Computed values

Crystal & Space group & Case & Theory & Density of states within about 0.4 eV of the Fermi level [states/eV per atom] \\
\hline
Ta4V3C7 & No. 166 & - & hybrid DFT (HSE06) & 0.340 \\
TaNbW4 & No. 164 & Ti substituting for Ta (Ti_{Ta}), 1 in 6 & DFT (r2SCAN) & 0.525 \\
NbAu2 & No. 191 & Sb substituting for Nb (Sb_{Nb}), 25% Sb & r²SCAN+SOC & 0.482 \\
Ta5W6Mo & No. 71 & neutral W vacancy defect (v_{W}) (next to 2 Mo and 6 Ta), 24-atom cell & DFT (r2SCAN) & 0.728 \\